DFT results

Calculations on Fe2Mg (No. 194) with PET-OMat-S (machine-learned potential) yield a lowest zone-centre optic mode frequency (negative when imaginary) of 111.1 1/cm. With EV93, we obtain for Au substituting for Zn in Ba2ZnAs2 (C2/c) (1 in 6) (remark: doubtful) a net spin magnetic moment per cell of 0.190 Bohr magnetons and a maximum local spin moment of 0.009 Bohr magnetons. With rMS-RPBEl, we obtain for ordered Ir3Te7.5Se0.5 (No. 2) (distant dopant pair) (remark: doubtful: it includes the strain energy of another functional's geometry) an E(pair) − E(isolated defects) of -0.002 eV. With r2SCAN+SOC, we obtain for a HfSc5N6(010) slab (No. 12) (film thickness 4.7 Å) (remark: doubtful: it includes the strain energy of another functional's geometry) a surface energy γ of 3.13 J/m2. Calculations on a substitutional Ti impurity at the Zr site in Ga9Zr2Y (No. 123) (1 in every 4 substituted) with DFT (LDA) yield a N(E) within ~0.4 eV of EF of 0.405 states/eV per atom. With DFT-PBEsol, we obtain for a SrAs(11-20) slab (No. 187) (film thickness 9.6 Å) a work function φ of 2.47 eV. Calculations on InBi3Te6 (No. 36) with DFT-r2SCAN yield a length of lattice vector a of 12.45 angstrom, a b lattice parameter of 15.77 angstrom and a unit-cell edge length c of 7.451 angstrom. With mBEEF, we obtain for Ba2SbH (No. 129) a harmonic average of the effective mass of holes over crystal directions of 0.416 m_0. Calculations on a substitutional O impurity at the N site (site 2 of 3) in MoNb2Zr3N6 (No. 187) (with 16.7% oxygen) with PBEsol+DMFT yield a largest long-lived d-shell local moment in the paramagnetic state of 0.126 Bohr magnetons and a highest instantaneous on-site magnetic moment of the d electrons of 1.679 Bohr magnetons. Calculations on a neutral C-on-Al antisite in LaMn2Al2C (P4/mmm) (24-atom cell) with DFT-r2SCAN (remark: doubtful: the cell may not be fully relaxed) yield a net spin magnetic moment per cell of 17.54 Bohr magnetons and a maximum local spin moment of 2.523 Bohr magnetons. With PET-OMAD-S (machine-learned potential), we obtain for a SnMgNa2Se4(100) slab (No. 82) (film thickness 17.2 Å) (remark: doubtful: the cells may differ in a second way, such as a distortion that only some of them made, so their differences needn't come from the stated change) a surface energy γ of 0.29 J/m2. Calculations on the (100) surface of TiV5 (Cmmm) (4.3 Å film) with DFT-PBEsol yield a surface energy γ of 2.46 J/m2. Calculations on a SrCF(010) slab (No. 12) (film thickness 4.1 Å) with vdW-DF3-opt1 yield an E_vac − E_VBM of 5.03 eV. With PET-OMAD-S (machine-learned potential), we obtain for a substitutional Pb impurity at the Tl site in PdTl2Cl3Br (No. 38) (1 in every 8 substituted) an energy of substitution of -0.20 eV. Calculations on a substitutional Mo impurity at the Si site in tribarium silicate (Ba3SiO5) (No. 140) (1 in every 4 substituted) with DFT-r2SCAN yield a calculated largest spacing between adjacent energy levels near the Fermi level of 1.666 eV and a calculated occupied-unoccupied gap of 0.675 eV. With PBEsol+DMFT, we obtain for WTa6Ti (No. 200) a largest long-lived d-shell local moment in the paramagnetic state of 0.119 Bohr magnetons, a highest instantaneous on-site magnetic moment of the d electrons of 1.586 Bohr magnetons and a quasiparticle mass renormalization of 1.027.